Calculated properties

We ran r²SCAN+U on AlFeGe$_2$O$_7$ (P-1) and found that its V/N is 9.4 Å³ per atom.

When GaCoThH$_2$ (P6$_3$/mmc) is calculated with DFT-PBEsol, the bulk elastic modulus is 129 GPa.